When CuMnAsO6 in P-31c is calculated with r²SCAN+U, the V$_{zz}$(Cu) is 1.36 ×10²¹ V/m², the quadrupole asymmetry parameter for copper is 0.00, the absolute value of eQV_zz/h at the copper nucleus is 7.26 MHz, the frequency of the uppermost Cu NQR line is 3.63 MHz, the V$_{zz}$(Mn) is 0.24 ×10²¹ V/m² and the quadrupole asymmetry parameter for manganese is 0.00.

When Sr2PdCu4Si3 in P-4m2 is calculated with r²SCAN, the V$_{zz}$(Sr) is -1.04 ×10²¹ V/m², the quadrupole asymmetry parameter for strontium is 0.65, the absolute value of eQV_zz/h at the strontium nucleus is 7.70 MHz, the frequency of the uppermost Sr NQR line is 1.24 MHz, the V$_{zz}$(Pd) is 5.87 ×10²¹ V/m² and the quadrupole asymmetry parameter for palladium is 0.00.

We ran r²SCAN on HgCrO$_4$ in P2$_1$/c, no. 14 and found that its V$_{zz}$(Cr) is 2.23 ×10²¹ V/m², its quadrupole asymmetry parameter for chromium is 0.49, its absolute value of eQV_zz/h at the chromium nucleus is 8.09 MHz and its frequency of the uppermost Cr NQR line is 4.21 MHz.

We ran r²SCAN+rVV10 on RuAu2Cl6 in C2/c and found that its V$_{zz}$(Ru) is 13.2 ×10²¹ V/m², its quadrupole asymmetry parameter for ruthenium is 0.06, its absolute value of eQV_zz/h at the ruthenium nucleus is 147 MHz and its frequency of the uppermost Ru NQR line is 44.0 MHz.

When Rh$_6$CuZn in C2/m, no. 12 is calculated with r²SCAN, the V$_{zz}$(Cu) is 0.56 ×10²¹ V/m², the quadrupole asymmetry parameter for copper is 0.55, the absolute value of eQV_zz/h at the copper nucleus is 2.99 MHz, the frequency of the uppermost Cu NQR line is 1.57 MHz, the V$_{zz}$(Zn) is 0.45 ×10²¹ V/m² and the quadrupole asymmetry parameter for zinc is 0.29.

We ran r²SCAN+rVV10 on C12H8N2O6U in Cc and found that its V$_{zz}$(U) is 105 ×10²¹ V/m² and its quadrupole asymmetry parameter for uranium is 0.22.

When Ti$_2$Mo in I4/mmm, no. 139 is calculated with r²SCAN, the V$_{zz}$(Ti) is -0.31 ×10²¹ V/m², the quadrupole asymmetry parameter for titanium is 0.00, the absolute value of eQV_zz/h at the titanium nucleus is 1.88 MHz, the frequency of the uppermost Ti NQR line is 0.403 MHz, the V$_{zz}$(Mo) is 4.26 ×10²¹ V/m² and the quadrupole asymmetry parameter for molybdenum is 0.00.

When C$_{15}$H$_{15}$FN$_2$O$_3$ in P$\bar{1}$, no. 2 is calculated with r²SCAN+rVV10, the V$_{zz}$(F) is 26.9 ×10²¹ V/m² and the quadrupole asymmetry parameter for fluorine is 0.24.

When Ni2AsTe2 in P63/mmc is calculated with r²SCAN+rVV10, the V$_{zz}$(Ni) is -0.50 ×10²¹ V/m², the quadrupole asymmetry parameter for nickel is 0.00, the absolute value of eQV_zz/h at the nickel nucleus is 1.96 MHz, the frequency of the uppermost Ni NQR line is 0.982 MHz, the V$_{zz}$(As) is 11.9 ×10²¹ V/m² and the quadrupole asymmetry parameter for arsenic is 0.00.

When TlFe$_2$I$_8$ in C2/m, no. 12 is calculated with r²SCAN+U+rVV10, the V$_{zz}$(Tl) is 3.06 ×10²¹ V/m², the quadrupole asymmetry parameter for thallium is 0.67, the V$_{zz}$(Fe) is -2.62 ×10²¹ V/m² and the quadrupole asymmetry parameter for iron is 0.32.

When BaPbSn$_2$Cl$_8$ in P$\bar{1}$, no. 2 is calculated with r²SCAN+rVV10, the V$_{zz}$(Sn) is -9.87 ×10²¹ V/m² and the quadrupole asymmetry parameter for tin is 0.31.

We ran r²SCAN on Tb$_2$Fe$_{17}$N$_3$ in R$\bar{3}$m, no. 166 and found that its V$_{zz}$(N) is -1.84 ×10²¹ V/m², its quadrupole asymmetry parameter for nitrogen is 0.07, its absolute value of eQV_zz/h at the nitrogen nucleus is 0.911 MHz and its frequency of the uppermost N NQR line is 0.699 MHz.

We ran r²SCAN on SrCuGaGe2 in I-4m2 and found that its V$_{zz}$(Sr) is 1.53 ×10²¹ V/m², its quadrupole asymmetry parameter for strontium is 0.00, its absolute value of eQV_zz/h at the strontium nucleus is 11.3 MHz, its frequency of the uppermost Sr NQR line is 1.88 MHz, its V$_{zz}$(Cu) is -2.07 ×10²¹ V/m² and its quadrupole asymmetry parameter for copper is 0.00.

When VSiO3 in C2/c is calculated with r²SCAN+U, the V$_{zz}$(Si) is -4.05 ×10²¹ V/m² and the quadrupole asymmetry parameter for silicon is 0.46.

We ran r²SCAN on CaNi2As2 in I4/mmm and found that its V$_{zz}$(Ca) is -0.63 ×10²¹ V/m², its quadrupole asymmetry parameter for calcium is 0.00, its absolute value of eQV_zz/h at the calcium nucleus is 0.620 MHz, its frequency of the uppermost Ca NQR line is 0.133 MHz, its V$_{zz}$(Ni) is 1.59 ×10²¹ V/m² and its quadrupole asymmetry parameter for nickel is 0.00.

We ran r²SCAN+rVV10 on Y$_5$BiSe$_5$ in C2/m, no. 12 and found that its V$_{zz}$(Bi) is 3.08 ×10²¹ V/m², its quadrupole asymmetry parameter for bismuth is 0.48, its absolute value of eQV_zz/h at the bismuth nucleus is 31.5 MHz and its frequency of the uppermost Bi NQR line is 5.15 MHz.

When Li$_4$FeVTe$_2$O$_{12}$ in P1, no. 1 is calculated with r²SCAN+U, the V$_{zz}$(Fe) is 3.09 ×10²¹ V/m², the quadrupole asymmetry parameter for iron is 0.06, the V$_{zz}$(V) is -2.53 ×10²¹ V/m², the quadrupole asymmetry parameter for vanadium is 0.42, the absolute value of eQV_zz/h at the vanadium nucleus is 3.18 MHz and the frequency of the uppermost V NQR line is 0.668 MHz.

We ran r²SCAN on Y5P4S in I4/m and found that its V$_{zz}$(P) is -0.48 ×10²¹ V/m², its quadrupole asymmetry parameter for phosphorus is 0.32, its V$_{zz}$(S) is -0.21 ×10²¹ V/m², its quadrupole asymmetry parameter for sulfur is 0.00, its absolute value of eQV_zz/h at the sulfur nucleus is 0.351 MHz and its frequency of the uppermost S NQR line is 0.176 MHz.

We ran r²SCAN+U on CoNpF$_6$ in R$\bar{3}$m, no. 166 and found that its V$_{zz}$(Co) is 9.15 ×10²¹ V/m², its quadrupole asymmetry parameter for cobalt is 0.00, its absolute value of eQV_zz/h at the cobalt nucleus is 92.9 MHz, its frequency of the uppermost Co NQR line is 19.9 MHz, its V$_{zz}$(F) is 8.11 ×10²¹ V/m² and its quadrupole asymmetry parameter for fluorine is 0.07.

When NbI$_5$ in P2$_1$/c, no. 14 is calculated with r²SCAN+rVV10, the V$_{zz}$(Nb) is -6.72 ×10²¹ V/m², the quadrupole asymmetry parameter for niobium is 0.49, the absolute value of eQV_zz/h at the niobium nucleus is 52.0 MHz and the frequency of the uppermost Nb NQR line is 8.50 MHz.

We ran r²SCAN on Bi$_6$ZrO$_8$(PO$_4$)$_2$ in C2, no. 5 and found that its V$_{zz}$(Zr) is -13.5 ×10²¹ V/m², its quadrupole asymmetry parameter for zirconium is 0.25, its absolute value of eQV_zz/h at the zirconium nucleus is 57.6 MHz, its frequency of the uppermost Zr NQR line is 17.1 MHz, its V$_{zz}$(P) is -4.29 ×10²¹ V/m² and its quadrupole asymmetry parameter for phosphorus is 0.65.

When NaAgInCl$_6$ in P312, no. 149 is calculated with r²SCAN+rVV10, the V$_{zz}$(In) is 0.40 ×10²¹ V/m², the quadrupole asymmetry parameter for indium is 0.00, the absolute value of eQV_zz/h at the indium nucleus is 7.54 MHz, the frequency of the uppermost In NQR line is 1.26 MHz, the V$_{zz}$(Cl) is -12.4 ×10²¹ V/m² and the quadrupole asymmetry parameter for chlorine is 0.32.

We ran r²SCAN on Sc7GaS5 in Cmcm and found that its V$_{zz}$(Ga) is 3.28 ×10²¹ V/m², its quadrupole asymmetry parameter for gallium is 0.73, its absolute value of eQV_zz/h at the gallium nucleus is 13.6 MHz and its frequency of the uppermost Ga NQR line is 7.35 MHz.

We ran r²SCAN+rVV10 on RbTlGeSeS$_2$ in C2/m, no. 12 and found that its V$_{zz}$(Ge) is 6.84 ×10²¹ V/m², its quadrupole asymmetry parameter for germanium is 0.94, its absolute value of eQV_zz/h at the germanium nucleus is 32.4 MHz, its frequency of the uppermost Ge NQR line is 4.99 MHz, its V$_{zz}$(Se) is 34.1 ×10²¹ V/m² and its quadrupole asymmetry parameter for selenium is 0.11.